## ordered Hf0.6Zr0.4N in C2/m, #12, -2.4% uniaxial strain along [001]
LAK results
calculated E_gap: 0.00 eV

## SnSSe, 2D form, -1.5% uniaxial strain in its plane, at right angles to a shortest lattice vector
HSE06@PBE results
remark: doubtful
EA: 5.30 eV

## Hf6BSn2 in P-62m
DFT-PBE results
formation energy from the elements: -0.40 eV per atom

## ordered In0.5Al0.5N in Cm, #8, +3.6% uniaxial strain along [010]
HSE06@PBE results
calculated E_gap: 2.18 eV
expt.: In0.5Al0.5N (alloy, wurtzite, P63mc): optical gap 2.56 eV (film, sputtered on sapphire, degenerate n-type 10^20-10^21 cm-3, Burstein-Moss shifted)

## PtRhAl4 in P4/mmm, +4.5% uniaxial strain along [100]
DFT-PBE results
calculated E_gap: 0.00 eV

## germanium dioxide (GeO2) in P63/mmc, #194
DFT-PBEsol results
density: 2.780 g/cc
mean nearest-neighbor separation: 1.718 Å
lattice constant a: 5.613 Å
unit-cell edge length c: 9.163 Å
average nearest-neighbor distance at the 4-coordinate Ge site: 1.718 Å
expt.: GeO2 (phase not stated): density 4.28 g/cm³

## ordered Hf0.5Zr0.5O2 in Pc, #7, -2.4% biaxial strain in the (001) plane
PET-OMAD-S (machine-learned potential) results
remark: without LO-TO splitting
highest phonon wavenumber at q = 0 (without LO–TO splitting): 737 1/cm

## RuMnCl6, 2D form
DFT-PBEsol results
remark: doubtful
net spin moment: 0.38 μB/atom

## NbNF in Pmn21, #31
SevenNet-0 (machine-learned potential) results
remark: without LO-TO splitting
highest phonon wavenumber at q = 0 (without LO–TO splitting): 694 1/cm

## TlTi5S8 in C2/m, #12, -2.4% biaxial strain in the (001) plane
PET-OMAD-S (machine-learned potential) results
volume per atom: 17.4 Å^3/atom

## ordered In0.5Ga0.5Sb in P3m1, #156
PET-MAD-S 1.6+D3(BJ) (machine-learned potential) results
lowest q = 0 optical phonon frequency ν_opt (minus sign if imaginary): 39.81 1/cm

## ZrTa5C6 in P-3m1, #164, -1% uniaxial strain along [11-20]
DFT-PBEsol results
volume per atom: 11.1 Å^3/atom